First-principles data

With optB88-vdW//rev-vdW-DF2, we obtain for the reaction CH3CHCHC* → CH2CHCHC* + H* on Ru(0001) (remark: not checked against measurements) a surface reaction energy ΔE, each adsorbate in its own cell of -0.36 eV.